Calculated properties

TASK run on O vacancy with 2 La in place of 2 Hf beside it near the interface of amorphous HfO2 on monolayer WS2, d_int = 1.1 Å (in a-HfO2, from interface #1) (remark: one site in one model; shallow levels aren't counted; a nearby site is lower; a lower state of another sort isn't counted) finished: charge state stable throughout the bandgap of single-layer WS2 = 0.00 e